First-principles data

Ba2LaZrO6 (C2/m), at 4 GPa
functional: SCAN+rVV10
D(E) averaged from about 0.2 eV below to about 0.2 eV above EF: 0.895 states/eV per atom

dicobalt carbide (Co2C) (Pnnm), -2.25% (001) biaxial strain
functional: DFT-r2SCAN
D(E) averaged from about 0.2 eV below to about 0.2 eV above EF: 0.840 states/eV per atom
E_strained − E_unstrained: 13.39 meV atom⁻¹
average of the two in-plane principal stresses (tension taken as positive): -11.12 GPa

Rh7Al (Fm-3m)
functional: rMS-RPBEl
D(E) averaged from about 0.2 eV below to about 0.2 eV above EF: 0.927 states/eV per atom

SrNiSn2Si (I4mm)
functional: DFT-r2SCAN
D(E) averaged from about 0.2 eV below to about 0.2 eV above EF: 0.297 states/eV per atom